Computed values

r2SCAN predicts that orthorhombic Ba₂La₄CuPtO₁₀ (No. 65) has an rms vibrational amplitude of barium along a single axis at T = 298 K of 0.099 angstrom, an rms vibrational amplitude of lanthanum along a single axis at T = 298 K of 0.070 angstrom, an rms vibrational amplitude of copper along a single axis at T = 298 K of 0.070 angstrom, an rms vibrational amplitude of platinum along a single axis at T = 298 K of 0.062 angstrom and an rms vibrational amplitude of oxygen along a single axis at T = 298 K of 0.099 angstrom.
r²SCAN+rVV10 predicts that trigonal SbSe (No. 164) has an rms vibrational amplitude of antimony along a single axis at T = 298 K of 0.144 angstrom and an rms vibrational amplitude of selenium along a single axis at T = 298 K of 0.122 angstrom.
r2SCAN gives hexagonal WRu₃ (No. 187) an rms vibrational amplitude of tungsten along a single axis at T = 298 K of 0.060 angstrom and an rms vibrational amplitude of ruthenium along a single axis at T = 298 K of 0.055 angstrom.
r²SCAN+U gives double perovskite Y₂NiMnO₆ an rms vibrational amplitude of yttrium along a single axis at T = 298 K of 0.065 angstrom, an rms vibrational amplitude of nickel along a single axis at T = 298 K of 0.061 angstrom, an rms vibrational amplitude of manganese along a single axis at T = 298 K of 0.053 angstrom and an rms vibrational amplitude of oxygen along a single axis at T = 298 K of 0.072 angstrom.
r²SCAN+rVV10 predicts that cubic La₃In₅S₁₂ (No. 230) has an rms vibrational amplitude of lanthanum along a single axis at T = 298 K of 0.099 angstrom, an rms vibrational amplitude of indium along a single axis at T = 298 K of 0.103 angstrom and an rms vibrational amplitude of sulfur along a single axis at T = 298 K of 0.101 angstrom.
r²SCAN+rVV10 gives Bi2Sn3Se6 (R-3m) an rms vibrational amplitude of bismuth along a single axis at T = 298 K of 0.116 angstrom, an rms vibrational amplitude of tin along a single axis at T = 298 K of 0.122 angstrom and an rms vibrational amplitude of selenium along a single axis at T = 298 K of 0.105 angstrom.
r2SCAN predicts that orthorhombic Nd₂HfS₅ (No. 62) has an rms vibrational amplitude of neodymium along a single axis at T = 298 K of 0.080 angstrom, an rms vibrational amplitude of hafnium along a single axis at T = 298 K of 0.074 angstrom and an rms vibrational amplitude of sulfur along a single axis at T = 298 K of 0.083 angstrom.
r²SCAN+rVV10 predicts that monoclinic Ba₂SrB₂S₆ (No. 12) has an rms vibrational amplitude of barium along a single axis at T = 298 K of 0.124 angstrom, an rms vibrational amplitude of strontium along a single axis at T = 298 K of 0.120 angstrom, an rms vibrational amplitude of boron along a single axis at T = 298 K of 0.106 angstrom and an rms vibrational amplitude of sulfur along a single axis at T = 298 K of 0.130 angstrom.
r2SCAN predicts that monoclinic ThTa₂O₇ (No. 12) has an rms vibrational amplitude of thorium along a single axis at T = 298 K of 0.067 angstrom, an rms vibrational amplitude of tantalum along a single axis at T = 298 K of 0.058 angstrom and an rms vibrational amplitude of oxygen along a single axis at T = 298 K of 0.093 angstrom.
r²SCAN+U gives monoclinic K₂Li₃FeO₄ (No. 14) an rms vibrational amplitude of potassium along a single axis at T = 298 K of 0.120 angstrom, an rms vibrational amplitude of lithium along a single axis at T = 298 K of 0.108 angstrom, an rms vibrational amplitude of iron along a single axis at T = 298 K of 0.077 angstrom and an rms vibrational amplitude of oxygen along a single axis at T = 298 K of 0.096 angstrom.
r2SCAN gives tetragonal Ba₂Mn₂OSe₂F₂ (No. 139) an rms vibrational amplitude of barium along a single axis at T = 298 K of 0.096 angstrom, an rms vibrational amplitude of manganese along a single axis at T = 298 K of 0.110 angstrom, an rms vibrational amplitude of oxygen along a single axis at T = 298 K of 0.117 angstrom, an rms vibrational amplitude of selenium along a single axis at T = 298 K of 0.097 angstrom and an rms vibrational amplitude of fluorine along a single axis at T = 298 K of 0.110 angstrom.
r2SCAN gives monoclinic PrCuS₂ (No. 14) an rms vibrational amplitude of praseodymium along a single axis at T = 298 K of 0.083 angstrom, an rms vibrational amplitude of copper along a single axis at T = 298 K of 0.128 angstrom and an rms vibrational amplitude of sulfur along a single axis at T = 298 K of 0.086 angstrom.
r²SCAN+U predicts that tetragonal Mn₂VO₆ (No. 136) has an rms vibrational amplitude of manganese along a single axis at T = 298 K of 0.051 angstrom, an rms vibrational amplitude of vanadium along a single axis at T = 298 K of 0.057 angstrom and an rms vibrational amplitude of oxygen along a single axis at T = 298 K of 0.066 angstrom.
r2SCAN predicts that Zn2SiO4 (I-42m) has an rms vibrational amplitude of zinc along a single axis at T = 298 K of 0.088 angstrom, an rms vibrational amplitude of silicon along a single axis at T = 298 K of 0.075 angstrom and an rms vibrational amplitude of oxygen along a single axis at T = 298 K of 0.090 angstrom.
r2SCAN gives LaTa3O9 (Pnma) an rms vibrational amplitude of lanthanum along a single axis at T = 298 K of 0.080 angstrom, an rms vibrational amplitude of tantalum along a single axis at T = 298 K of 0.061 angstrom and an rms vibrational amplitude of oxygen along a single axis at T = 298 K of 0.081 angstrom.
r2SCAN gives orthorhombic MgCdS₂ (No. 33) an rms vibrational amplitude of magnesium along a single axis at T = 298 K of 0.117 angstrom, an rms vibrational amplitude of cadmium along a single axis at T = 298 K of 0.127 angstrom and an rms vibrational amplitude of sulfur along a single axis at T = 298 K of 0.112 angstrom.
r2SCAN gives Li5NBr2 (Immm) an rms vibrational amplitude of lithium along a single axis at T = 298 K of 0.158 angstrom, an rms vibrational amplitude of nitrogen along a single axis at T = 298 K of 0.109 angstrom and an rms vibrational amplitude of bromine along a single axis at T = 298 K of 0.131 angstrom.
r2SCAN gives orthorhombic Li₂ZnGeO₄ (No. 31) an rms vibrational amplitude of lithium along a single axis at T = 298 K of 0.102 angstrom, an rms vibrational amplitude of zinc along a single axis at T = 298 K of 0.085 angstrom, an rms vibrational amplitude of germanium along a single axis at T = 298 K of 0.070 angstrom and an rms vibrational amplitude of oxygen along a single axis at T = 298 K of 0.083 angstrom.
r2SCAN gives hexagonal Nd₃MnGaS₇ (No. 173) an rms vibrational amplitude of neodymium along a single axis at T = 298 K of 0.092 angstrom, an rms vibrational amplitude of manganese along a single axis at T = 298 K of 0.101 angstrom, an rms vibrational amplitude of gallium along a single axis at T = 298 K of 0.091 angstrom and an rms vibrational amplitude of sulfur along a single axis at T = 298 K of 0.092 angstrom.
r2SCAN predicts that monoclinic LiBa₃IrO₆ (No. 15) has an rms vibrational amplitude of lithium along a single axis at T = 298 K of 0.155 angstrom, an rms vibrational amplitude of barium along a single axis at T = 298 K of 0.084 angstrom, an rms vibrational amplitude of iridium along a single axis at T = 298 K of 0.064 angstrom and an rms vibrational amplitude of oxygen along a single axis at T = 298 K of 0.096 angstrom.
r²SCAN+rVV10 predicts that C6H6N9Na3O3 (P-62c) has an rms vibrational amplitude of sodium along a single axis at T = 298 K of 0.140 angstrom, an rms vibrational amplitude of carbon along a single axis at T = 298 K of 0.112 angstrom, an rms vibrational amplitude of oxygen along a single axis at T = 298 K of 0.150 angstrom, an rms vibrational amplitude of nitrogen along a single axis at T = 298 K of 0.129 angstrom and an rms vibrational amplitude of hydrogen along a single axis at T = 298 K of 0.206 angstrom.
r2SCAN predicts that Ba5SrO6 (C2/m) has an rms vibrational amplitude of barium along a single axis at T = 298 K of 0.096 angstrom, an rms vibrational amplitude of strontium along a single axis at T = 298 K of 0.092 angstrom and an rms vibrational amplitude of oxygen along a single axis at T = 298 K of 0.113 angstrom.
r²SCAN+rVV10 predicts that orthorhombic As has an rms vibrational amplitude of arsenic along a single axis at T = 298 K of 0.117 angstrom.
r²SCAN+rVV10 predicts that orthorhombic Na₂AuBi (No. 63) has an rms vibrational amplitude of sodium along a single axis at T = 298 K of 0.186 angstrom, an rms vibrational amplitude of gold along a single axis at T = 298 K of 0.158 angstrom and an rms vibrational amplitude of bismuth along a single axis at T = 298 K of 0.128 angstrom.
r²SCAN+rVV10 predicts that monoclinic AlC₄N₂H₄Br₃ (No. 15) has an rms vibrational amplitude of aluminum along a single axis at T = 298 K of 0.135 angstrom, an rms vibrational amplitude of carbon along a single axis at T = 298 K of 0.165 angstrom, an rms vibrational amplitude of nitrogen along a single axis at T = 298 K of 0.143 angstrom, an rms vibrational amplitude of hydrogen along a single axis at T = 298 K of 0.242 angstrom and an rms vibrational amplitude of bromine along a single axis at T = 298 K of 0.171 angstrom.
r²SCAN+rVV10 gives MgInGaSe4 (I-4) an rms vibrational amplitude of magnesium along a single axis at T = 298 K of 0.122 angstrom, an rms vibrational amplitude of indium along a single axis at T = 298 K of 0.115 angstrom, an rms vibrational amplitude of gallium along a single axis at T = 298 K of 0.108 angstrom and an rms vibrational amplitude of selenium along a single axis at T = 298 K of 0.111 angstrom.
r2SCAN predicts that alpha-Li₂MnSnS₄ has an rms vibrational amplitude of lithium along a single axis at T = 298 K of 0.149 angstrom, an rms vibrational amplitude of manganese along a single axis at T = 298 K of 0.123 angstrom, an rms vibrational amplitude of tin along a single axis at T = 298 K of 0.108 angstrom and an rms vibrational amplitude of sulfur along a single axis at T = 298 K of 0.119 angstrom.
r2SCAN predicts that cubic LiGaRh₄O₈ (No. 216) has an rms vibrational amplitude of lithium along a single axis at T = 298 K of 0.103 angstrom, an rms vibrational amplitude of gallium along a single axis at T = 298 K of 0.063 angstrom, an rms vibrational amplitude of rhodium along a single axis at T = 298 K of 0.054 angstrom and an rms vibrational amplitude of oxygen along a single axis at T = 298 K of 0.069 angstrom.
r²SCAN+rVV10 gives monoclinic Al₂GeBr₈ (No. 12) an rms vibrational amplitude of aluminum along a single axis at T = 298 K of 0.171 angstrom, an rms vibrational amplitude of germanium along a single axis at T = 298 K of 0.184 angstrom and an rms vibrational amplitude of bromine along a single axis at T = 298 K of 0.197 angstrom.
r²SCAN+rVV10 predicts that 6R-TaSe₂ (No. 160) has an rms vibrational amplitude of tantalum along a single axis at T = 298 K of 0.080 angstrom and an rms vibrational amplitude of selenium along a single axis at T = 298 K of 0.081 angstrom.
r²SCAN+U predicts that orthorhombic Y₂FeSbO₇ (No. 74) has an rms vibrational amplitude of yttrium along a single axis at T = 298 K of 0.079 angstrom, an rms vibrational amplitude of iron along a single axis at T = 298 K of 0.063 angstrom, an rms vibrational amplitude of antimony along a single axis at T = 298 K of 0.049 angstrom and an rms vibrational amplitude of oxygen along a single axis at T = 298 K of 0.075 angstrom.
r²SCAN+rVV10 gives orthorhombic BaSrMgSe₃ (No. 62) an rms vibrational amplitude of barium along a single axis at T = 298 K of 0.103 angstrom, an rms vibrational amplitude of strontium along a single axis at T = 298 K of 0.108 angstrom, an rms vibrational amplitude of magnesium along a single axis at T = 298 K of 0.103 angstrom and an rms vibrational amplitude of selenium along a single axis at T = 298 K of 0.105 angstrom.